Calculated properties

When solid Sn(C5H8NS2)(Me)2Cl (C5H8NS2 has SMILES S=C([S-])N1CCCC1) (molecular crystal, space group P-1, 2 formula units per primitive cell) is calculated with rev-vdW-DF2, the shortest intermolecular tin–chlorine contact distance is 3.84 angstrom.
We ran rev-vdW-DF2 on surface-bound Al(CH3)Cl on aluminum-terminated Al3Ti(110) (remark: this method missed its lab check) and found that its formation energy ΔE_f with respect to solid aluminum and gaseous CH4, HCl and H2 is -1.67 eV.
We ran r²SCAN on HSE06 geometries on Y on Ti's site in anatase TiO2 (I41/amd) (charge +1, spin 1, about D2d symmetry, nucleus: O with 2 Ti at 2.13 to 2.14 Å and 1 Y at 2.33 Å, with the most spin, mean of 2 alike) (remark: a lower, rearranged state exists; in a test radical the isotropic part was over 25% off the all-electron value) and found that its ¹⁷O isotropic hyperfine coupling constant is -49.0 MHz and its ¹⁷O anisotropic hfi parameter (A∥ − a)/2 is -62.0 MHz.
We ran PBEsol + non-self-consistent spin-orbit coupling on rescaled r²SCAN geometries on a free-standing 3.04 nm thick (100) film of Rh (Fm-3m, #225) (16 atomic layers) and found that its DOS at E_F is 1.36 states/(eV atom).
We ran rev-vdW-DF2 on the Ru(C2H5)F4 adsorbate on Ru(0001) (remark: this method missed its lab check) and found that its formation energy ΔE_f with respect to solid ruthenium and gaseous CH4, HF and H2 is 0.83 eV.
We ran r²SCAN on r²SCAN+rVV10 geometries on a C atom (in C4H8O; bonded to H, O and C, and to O of the surface) of reacted butanal (inserted into a surface Si-O bond) on amorphous SiO2 with 4.1 OH groups/nm² (coverage 0.69 per nm²) (remark: one small patch, and a learned potential made the glass; the surface is metastable, as it has a lower form; other products may be lower) and found that its Q_Bader of C (ground state) is 1.05 e, its Bader charge of C with the core hole (hole charge included) is -0.03 e and its Bader electrons gained by the adsorbate upon core-hole creation (overestimates the charge transfer) is 0.64.
When a wurtzite Al0.67Sc0.33N(0001) thin-film capacitor with its top and bottom V(001) electrodes shorted together (8 cation planes thick, ordered alloy with zigzag chains of the rarer cation, bcc V strained to fit the film, single domain) is calculated with LDA on r²SCAN+rVV10 geometries (remark: the same calculation in r2SCAN+rVV10 missed its lab check; the electrode is strained by up to 5.4%; an interface reacted; a band edge is near the Fermi level in r2SCAN+rVV10, so carriers may spill into the film; includes any change in the interface's bonding), the change in electron barrier height on polarisation reversal (pointing away from the electrode minus towards it) is 0.73 eV.
We ran transition-state theory on rev-vdW-DF2//r²SCAN+rVV10 on the reaction N-AlMe2* + NH3 + NH3 → N-AlMe(NH2)* + CH4 + NH3 (co-reactant's ligand exchange; following N-H* + AlMe3 → N-AlMe2* + CH4; the grafted Al is bonded to one N and one NH2 of the surface) on AlN(10-10) with NH2 on every surface Al and H on every surface N, one per atom (0.93 nm² cell) (remark: r2SCAN+rVV10 missed its lab check on barriers; a higher saddle may lie on the way) and found that its log10 k (s⁻¹) for barrier crossing from the adsorbed state, 100 °C is -13.0, its log10 k (s⁻¹) for barrier crossing from the adsorbed state, 200 °C is -7.9, its log10 k (s⁻¹) for barrier crossing from the adsorbed state, 300 °C is -4.7 and its log10 k (s⁻¹) for barrier crossing from the adsorbed state, 400 °C is -2.4.
We ran r²SCAN on the complex formed by the vacancy and substitutional magnesium (VW–MgW) in bcc W (in the lowest form on its migration path) (remark: the same calculation in PBEsol missed its lab check) and found that its relaxation volume is -4.6 Å^3.
We ran B2GP-PLYP-D3(BJ)//ωB97X-D3(BJ) on the gas-phase dissociative electron attachment e⁻ + InCl3(NHMe2) → InCl3⁻ + HNMe2 (remark: not checked against measurements) and found that its thermochemical threshold E_th(0 K) is -0.85 eV.
When an N atom (bonded to 2 C, and to Ir of the surface) of intact adsorbed pyridine on 0.25 ML O(fcc)/Ir(111)-(2×2) (coverage 0.98 per nm²) is calculated with r²SCAN+rVV10 (remark: at best metastable, as a reacted form is lower), the N–C bond length is 1.35 angstrom, the length of the N-Ir bond to the substrate is 2.13 angstrom and the Δz above the uppermost heavy atom of the adsorbate-free surface is 1.0 angstrom.
When an In atom (neighbours O at 2.08, 2.11, 2.14, 2.16 and 2.24 Å; nearest metal In at 3.27 Å; 2.74 Å from the defect) at interstitial H (charge +1; as a hydroxyl; nearest metals In at 2.7 Å, In at 2.7 Å, In at 2.7 Å, In at 2.8 Å and In at 2.9 Å) in In2O3 in the amorphous state is calculated with r²SCAN ΔSCF (remark: not checked against measurements; a learned potential made the glass; without the cell's charged background, about 0.2 eV higher per unit of positive charge), the XPS chemical shift ΔE_b of the In 3d level relative to its mean in the defect-free film is 0.34 eV.